First-principles data

With r2SCAN+D3(BJ), we obtain for an In-on-Sn substitution (In_Sn) (site 1 of 2) in Ta2Sn3Se10 (tantalum tin selenide) (P-1, #2) (on 1 of 6 sublattice sites) a density of states within about 0.4 eV of the Fermi energy of 0.257 states/eV per atom.
With DFT-PBEsol, we obtain for a Mo-on-Ru substitution (Mo_Ru) in Nb-Ru-Pt compound NbRuPt2 (P4/mmm, #123) (on 1 of 8 sublattice sites) a density of states within about 0.4 eV of the Fermi energy of 0.616 states/eV per atom.